With GGA-PBEsol, we obtain for a neutral H interstitial in In3AlP4 (space group R-3m) (32-atom cell) an electronic density of states near the Fermi level (within about 0.4 eV) of 0.370 states/eV per atom.

With GGA-PBEsol, we obtain for the (10-11) surface plane of Mn3Sb2 (space group R-3m) (t_film = 13.4 Å) (remark: doubtful) a WF of 4.49 eV.

Calculations on Co3Si (space group Fm-3m) with GGA-PBEsol yield an electronic density of states near the Fermi level (within about 0.4 eV) of 1.279 states/eV per atom, a spin polarization near EF of -65.34 % and a maximum local spin moment of 1.435 μB.

With r2SCAN+rVV10, we obtain for the (111) surface plane of vacancy-ordered double perovskite K2TiCl6 (space group Fm-3m) (t_film = 16.9 Å) a surface energy γ of 0.16 J/m2.